Calculated properties

| formula | system | functional | remark | shortest distance from the molecule's N to the surface's H [Å] | net Bader charge of the adsorbed molecule [e] |
|---|---|---|---|---|---|
| amorphous SiO2 film surface with an areal OH density of 4.1/nm² | imidazole adsorbed, 1.45 nm² periodic slab model | r²SCAN+rVV10 | one patch of a glass that a learned potential made; the slab has a lower form | 1.60 | 0.09 |